Calculated properties

rMS-RPBEl predicts that S substituting for C in V3C (space group Cmcm) (1 in 6) (remark: doubtful: it includes the strain energy of another functional's geometry) has a substitution energy of -0.32 eV.
SevenNet-0 (machine-learned potential) predicts that platinum substituting for silicon in D03 Mn3Si (1/8 substitution) has a substitution energy of 1.51 eV.
PET-OMat-S (machine-learned potential) gives arsenic substituting for cobalt in tetragonal Co2HfSi2 (space group I4/mmm) (1/10 substitution) a substitution energy of 3.19 eV.
PET-OMAD-S (machine-learned potential) predicts that gallium substituting for hafnium in monoclinic HfSi2 (space group C2/c) (1/10 substitution) has a substitution energy of 3.68 eV.
PET-MAD-S 1.6 (machine-learned potential) gives silicon substituting for arsenic in Th3P4-type Pa3As4 (1/16 substitution) a substitution energy of 1.46 eV.
r²SCAN predicts that rubidium substituting for barium (site 1 of 2) in rhombohedral Ba2PtCu (space group R3m) (1/14 substitution) has a substitution energy of 0.99 eV.
GGA-PBEsol gives cobalt substituting for nickel (site 2 of 2) in tetragonal Ni2AgCuIn8 (space group P422) (1/4 substitution) a substitution energy of 0.50 eV.
HSE predicts that gallium substituting for zinc in tetragonal ordered Cd0.5Zn0.5O (space group I-42d) (1/8 substitution) (remark: doubtful: it includes the strain energy of another functional's geometry) has a substitution energy of -1.03 eV.
PET-OMat-S (machine-learned potential) predicts that arsenic substituting for tellurium (site 2 of 4) in trigonal ordered Hf0.8Zr0.2Se1.2Te0.8 (space group P3m1) (1/12 substitution) (remark: doubtful: it includes the strain energy of another functional's geometry) has a substitution energy of 0.98 eV.
HSE gives tin substituting for arsenic (site 3 of 3) in monoclinic Ga2AlAs3 (space group Cc) (1/24 substitution) (remark: doubtful: it includes the strain energy of another functional's geometry) a substitution energy of 2.32 eV.
PET-OMat-S (machine-learned potential) gives Ni substituting for Ir in ZrIrRhIn (space group I-4m2) (1 in 8) a substitution energy of 0.68 eV.
MACE-MPA-0 (machine-learned potential) gives lanthanum substituting for calcium in tetragonal CaNbPd6 (space group P4/mmm) (1/4 substitution) a substitution energy of -0.77 eV.
PET-MAD-S 1.6 (machine-learned potential) gives lead substituting for aluminum in monoclinic Ga2AlPAs2 (space group C2) (1/6 substitution) a substitution energy of 2.01 eV.
BEEF-vdW gives tin substituting for indium (next to 1 N) in orthorhombic In4NPAs2 (space group Pmm2) (1/16 substitution) (remark: doubtful: it includes the strain energy of another functional's geometry) a substitution energy of 0.31 eV.
PET-OMat-S (machine-learned potential) predicts that tantalum substituting for tin (3-fold site) in monoclinic Sn3O4 (space group P2_1/c) (1/12 substitution) (remark: doubtful: it includes the strain energy of another functional's geometry) has a substitution energy of 0.24 eV.
r²SCAN gives germanium substituting for oxygen in ilmenite MgTiO3 (1/24 substitution) a substitution energy of 10.46 eV.
HSE gives chlorine substituting for oxygen (site 2 of 3) in monoclinic Ba2Ir3O8 (space group C2/m) (1/16 substitution) a substitution energy of 0.71 eV.
r²SCAN gives boron substituting for nitrogen in tetragonal CaNiN (space group P4_2/mmc) (1/8 substitution) a substitution energy of 2.49 eV.
r²SCAN predicts that vanadium substituting for manganese in orthorhombic MnFePtNi5 (space group Pmmm) (1/4 substitution) has a substitution energy of 0.36 eV.
PET-OMat-S (machine-learned potential) predicts that As substituting for Al (12-fold site) in Mn3Al10 (space group P63/mmc) (1 in 20) has a substitution energy of 0.46 eV.
r2SCAN+D3(BJ) gives gallium substituting for selenium in orthorhombic AgSe2NbO7 (space group Cmcm) (1/8 substitution) a substitution energy of -1.28 eV.
r²SCAN predicts that selenium substituting for oxygen (next to 1 Nb and 2 Ru) in tetragonal RuNbO4 (space group P-42_1m) (1/16 substitution) has a substitution energy of 4.20 eV.
HSE gives bismuth substituting for antimony in orthorhombic HfPdSb (space group Pnma) (1/8 substitution) a substitution energy of 1.06 eV.
HSE predicts that gallium substituting for silicon in cubic TaMn2Si (space group Fm-3m) (1/8 substitution) (remark: doubtful: it includes the strain energy of another functional's geometry) has a substitution energy of 0.21 eV.